First-principles data

crystal & case & method & remark & result \\
\hline
substitutional F on the O site in amorphous Ga-Zn-O (Ga:Zn = 1:2) & O site, d(O–Zn) = 1.95, 1.97, 2.00, 2.02 Å in the pristine structure & HSE06 & a learned potential made the glass; not checked against measurements; one site in one model; includes a lasting rearrangement of the glass & ΔE for filling V_O with ½F$_2$ (q = 0 → +1, E$_F$ = E$_{CBM}$, negative if favorable) -4.98 eV; ΔE for filling V_O with ½F$_2$ (q = +2 → +1, E$_F$ = E$_{CBM}$, negative if favorable) -5.45 eV \\
outward diffusion of H at the Si-terminated MnP-type RhSi(011) surface & axes b < a < c, the most weakly bound atom of an adsorbed layer of 10.1 H atoms/nm² (8 per cell), with the others left on the surface, from its most stable site 2.15 to 4.3 Å deep to that up to 2.15 Å deep, no tunneling & r2SCAN+rVV10 + harmonic transition-state theory on rescaled rev-vdW-DF2 geometries and vibrations & not checked against measurements & rate constant at 200 °C expressed as log₁₀(k/s⁻¹) 9.3; rate constant at 300 °C expressed as log₁₀(k/s⁻¹) 10.0; rate constant at 400 °C expressed as log₁₀(k/s⁻¹) 10.5 \\
rutile GeO$_2$, clean (110) surface & ordered monolayer of the carboxylic acid C7H6O2 (R-COOH → RCOO* + H*, R = phenyl, H* on a surface anion), 2.8 molecules per square nanometre, with 1 in the computational cell & r2SCAN+rVV10 on rev-vdW-DF2 geometries & not checked against measurements; sensitive to the slab's thickness & energy change per molecule on reaction of the gas with the uncoated surface (negative if energy is released) -2.61 eV \\
SiCl(CH$_3$)$_3$ + PH$_3$ → CH$_3$SiCl(CH$_3$)PH$_2$ + CH$_4$ (gas-phase protonolysis) & - & ωB97X-D3(BJ) & - & ΔS of reaction at 1 bar and 298 K -1.2 J/(mol K); change in zero-point energy on reaction 5.2 kJ mol⁻¹ \\
gaseous Sb(CF3)Cl2 & name: dichloro(trifluoromethyl)antimony & binary-encounter-Bethe (BEB) theory on G0W0 levels//ωB97X-D3(BJ) & this method missed its lab check & peak total electron-impact ionisation cross-section 15.3 Å² \\
wurtzite GaN & Re$_{\mathrm{Ga}}$, q = +2, S = 1, approx. C3v & DD-PBE0 on HSE06 geometries & - & combined contribution of all gallium atoms to the net spin magnetisation 0.18 electrons; combined contribution of all nitrogen atoms to the net spin magnetisation 0.47 electrons; combined contribution of all rhenium atoms to the net spin magnetisation 1.34 electrons \\
(0001) face of beta-Si$_3$N$_4$ carrying 6.0 NH$_2$ and 6.0 NH groups per square nanometer & etch step (*N)2(*NH)Si(OCH3) + HCl(g) → (*N)2(*NH)SiCl + CH3OH(g) (HCl replacing OCH3), supercell cross-section 1.50 nm² & transition-state theory on HSE06-D3(BJ)//r2SCAN+rVV10 & r2SCAN+rVV10 missed its lab check on barriers; a higher saddle may lie on the way; a proton is already shared or passed in the adsorbed state; the saddle may be that of another motion & log₁₀ of the surface reaction rate constant k (s⁻¹) from the adsorbed state at 25 °C -27.0; log₁₀ of the surface reaction rate constant k (s⁻¹) from the adsorbed state at 250 °C -9.5; log₁₀ of the surface reaction rate constant k (s⁻¹) from the adsorbed state at 600 °C -0.2 \\
V_O–2H complex near the interface of m-HfO$_2$(001) on a-SiO$_2$ & z = 5.9 Å into m-HfO$_2$, with z = 0 at interface 1 & TASK & one site in one model; an unsure charge correction; its depth differs with its charge; the same calculation in HSE06 missed its lab check & E$_t$ − E$_V$ (-2/-4, m-HfO$_2$) 5.28 eV \\
aqueous conversion of [Bi(C2H8N2)2(H2O)4]³⁺ (distorted dodecahedral, singlet, ligand bound by 4 amine N) to [Bi(C2H8N2)(C2H9N2)(OH)(H2O)2]³⁺ (pentagonal pyramidal, singlet, ligand bound by 3 amine N, protonated at amine N) & balanced by liquid water; ligand, in any protonation state: ethylenediamine & LC-ωPBE-D3(BJ)/SMD//B3LYP-D4 with no outer waters & not checked against measurements & ΔG°(25 °C) -10.4 kJ mol⁻¹ \\
a C vacancy near the interface of nitrided SiO2 on the polar faces of 4H-SiC & 3.8 Å into the 4H-SiC from interface 1, the Si face, (0001), of 4H-SiC against nitrided SiO2, at a site bonded to 4 Si & r²SCAN & one site in one model; a metastable level in HSE06; the same calculation in HSE06 missed its lab check & ε(0/-1) − E$_{VBM}$, 4H-SiC 2.15 eV; ε(-1/-2) − E$_{VBM}$, 4H-SiC 2.06 eV \\
bare TiN(100) & surface Ti atom (bonded to 5 N, and to Cl of the adsorbate; 0.1 Å below the adsorbate-free surface's top heavy atom; one of 4 alike) beside the adsorbed product of the step Si2Cl6 → SiCl3* + SiCl3* (SiCl3 = trichlorosilyl), coverage 0.86 per nm² & r2SCAN+rVV10 & the product may have lower forms & minimum bond distance r$_{min}$(Ti–N) 2.06 Å; maximum Ti–N bond length 2.13 Å; Ti–Cl bond length to the adsorbate 2.70 Å \\
OH-terminated amorphous SiO$_2$ (4.1 OH/nm²) & reaction O-H* + O-Ni(acac)* → (O)2Ni* + Hacac (later ligand exchange; following O-H* + Ni(acac)2 → O-Ni(acac)* + Hacac; the grafted Ni is bonded to one O, one OH and one Si of the surface), periodic surface cell, 1.45 nm² & HSE06-D3(BJ)//r2SCAN+rVV10 & not checked against measurements; a second program differs on some of this step's energies; a structure isn't fully relaxed; its electronic state is in doubt; one patch of a glass that a learned potential made & E$_{rxn}$ to fully separated products 2.80 eV; E$_{des}$ of the gaseous product 1.93 eV \\